- the reaction Ir(acac)3* + O* → Ir(CH3C(O)CC(CH3)O)(acac)2* + OH* on Ir(211), acac: acetylacetonate: harmonic transition-state theory on rev-vdW-DF2 (remark: this method missed its lab check on barriers) base-10 logarithm of the per-site forward rate constant in s⁻¹ at 200 °C and unit coverages 1.6, base-10 logarithm of the per-site forward rate constant in s⁻¹ at 300 °C and unit coverages 3.6, base-10 logarithm of the per-site forward rate constant in s⁻¹ at 400 °C and unit coverages 5.0, common logarithm of the rate constant of the back reaction in s⁻¹ per site, at 300 °C and unit coverages -8.3
- decomposition of surface-bound CH2CNHCH2 to surface-bound CH2CNHCH and hydrogen adatom on Ru(0001): harmonic transition-state theory on optB88-vdW//rev-vdW-DF2 (remark: the same calculation in rev-vdW-DF2 missed its lab check on barriers) log10 of the forward rate coefficient in s⁻¹ at 200 °C 8.2, log10 of the forward rate coefficient in s⁻¹ at 300 °C 9.1, log10 of the forward rate coefficient in s⁻¹ at 400 °C 9.7, common logarithm of the rate constant of the back reaction in s⁻¹ per site, at 300 °C and unit coverages 7.6
- surface reaction CH3(a) → CH2(a) + H(a) on the Si termination of hexagonal MoSi2(10-11): harmonic transition-state theory on rev-vdW-DF2 (remark: this method missed its lab check on barriers) log10 of the forward rate coefficient in s⁻¹ at 200 °C 4.4, log10 of the forward rate coefficient in s⁻¹ at 300 °C 5.8, log10 of the forward rate coefficient in s⁻¹ at 400 °C 6.8, common logarithm of the rate constant of the back reaction in s⁻¹ per site, at 300 °C and unit coverages 5.5
- N(CH3)2* + O* → CH3NCH2* + OH* step on the (110) surface of Mo: harmonic transition-state theory on optB88-vdW//rev-vdW-DF2 (remark: the same calculation in rev-vdW-DF2 missed its lab check on barriers; a lower path, on which other bonds change too, may exist) base-10 logarithm of the per-site forward rate constant in s⁻¹ at 200 °C and unit coverages -1.5, base-10 logarithm of the per-site forward rate constant in s⁻¹ at 300 °C and unit coverages 0.9, base-10 logarithm of the per-site forward rate constant in s⁻¹ at 400 °C and unit coverages 2.6, common logarithm of the rate constant of the back reaction in s⁻¹ per site, at 300 °C and unit coverages 4.5
- SiI3OCH(CH3)2(a) → SiI2OCH(CH3)2(a) + I(a) step on the C49-TiSi2(021) slab terminated by Si (bulk cell with a < c < b): harmonic transition-state theory on r2SCAN+rVV10//rev-vdW-DF2 (remark: the same calculation in rev-vdW-DF2 missed its lab check on barriers) log10 of the forward rate coefficient in s⁻¹ at 200 °C 11.7, log10 of the forward rate coefficient in s⁻¹ at 300 °C 11.9, log10 of the forward rate coefficient in s⁻¹ at 400 °C 12.0, common logarithm of the rate constant of the back reaction in s⁻¹ per site, at 300 °C and unit coverages -2.6, common logarithm of the reaction probability per molecule striking the surface from the gas at 300 °C -0.6
- dissociation of adsorbed Rh(CH3C(O)CHC(CH2)O)(CO)2 into adsorbed Rh(CO)2 and adsorbed CH3C(O)CHC(CH2)O on Rh(111): harmonic transition-state theory on RPBE//rev-vdW-DF2 (remark: DFT didn't follow the whole path) log10 of the forward rate coefficient in s⁻¹ at 200 °C 4.5, log10 of the forward rate coefficient in s⁻¹ at 300 °C 6.1, log10 of the forward rate coefficient in s⁻¹ at 400 °C 7.3, common logarithm of the rate constant of the back reaction in s⁻¹ per site, at 300 °C and unit coverages 9.9
- the reaction RuO4* → RuO3* + O* on Al-terminated RuAl(100) precovered with 2.8 CH3CH(CH2)CH3 per nm², 1.07 nm² cell: harmonic transition-state theory on rev-vdW-DF2 (remark: this method missed its lab check on clean surfaces' barriers; the surface itself rearranges; the layer rearranges into a higher form than its reference, and a lower one may exist; the barrier may be too high, as the path starts above the reactants' lowest state; no saddle, and the path may rise further; may be too fast, as any rise to the separated fragments isn't counted) log10 of the forward rate coefficient in s⁻¹ at 200 °C 6.1, log10 of the forward rate coefficient in s⁻¹ at 300 °C 7.4, log10 of the forward rate coefficient in s⁻¹ at 400 °C 8.3
- reaction Co(iPr-amd)* + H* → Co* + HiPr-amd* on Al/Co-terminated CoAl(110), HiPr-amd: N,N'-diisopropylacetamidine, iPr-amd: N,N'-diisopropylacetamidinate: harmonic transition-state theory on r2SCAN+rVV10//rev-vdW-DF2 (remark: the same calculation in rev-vdW-DF2 missed its lab check on barriers; the energy of spin polarization is rev-vdW-DF2's; the program warned about an electronic state; the saddle is only one stage's, and another may be higher; DFT didn't follow the whole path; the slab's lower magnetic state isn't used) base-10 logarithm of the per-site forward rate constant in s⁻¹ at 200 °C and unit coverages -6.1, base-10 logarithm of the per-site forward rate constant in s⁻¹ at 300 °C and unit coverages -2.7, base-10 logarithm of the per-site forward rate constant in s⁻¹ at 400 °C and unit coverages -0.2, common logarithm of the rate constant of the back reaction in s⁻¹ per site, at 300 °C and unit coverages 6.7
- BO* → B* + O* on W(110): harmonic transition-state theory on optB88-vdW//rev-vdW-DF2 (remark: the same calculation in rev-vdW-DF2 missed its lab check on barriers) log10 of the forward rate coefficient in s⁻¹ at 200 °C 1.7, log10 of the forward rate coefficient in s⁻¹ at 300 °C 3.7, log10 of the forward rate coefficient in s⁻¹ at 400 °C 5.1, common logarithm of the rate constant of the back reaction in s⁻¹ per site, at 300 °C and unit coverages 0.3
- the reaction CH3C(CH3)N* → CH3C(CH2)N* + H* on Co/Si-terminated CoSi(100): harmonic transition-state theory on r2SCAN+rVV10//rev-vdW-DF2 (remark: the same calculation in rev-vdW-DF2 missed its lab check on barriers; the slab's lower magnetic state isn't used) log10 of the forward rate coefficient in s⁻¹ at 200 °C 2.0, log10 of the forward rate coefficient in s⁻¹ at 300 °C 3.7, log10 of the forward rate coefficient in s⁻¹ at 400 °C 4.9